First-principles data

NiCuIn4 [P4/mmm], (101) surface, 14.3 Å film / DFT (LDA) / electron work function 4.31 eV
Ag3Cu2Al2 [R3m] / HLE17 / DOS near E<sub>F</sub> (about ±0.2 eV) 0.287 states/eV per atom